Computed values

Calculations on LaYPd₂ (space group Fm3̄m, No. 225) (in the LaYAg₂ lattice) with PBEsol+DMFT yield a maximum long-time d-shell magnetic moment in the paramagnetic phase of 0.013 μ_B, a largest instantaneous d-shell magnetic moment of 0.714 μ_B and a quasiparticle mass enhancement 1/Z of 1.007.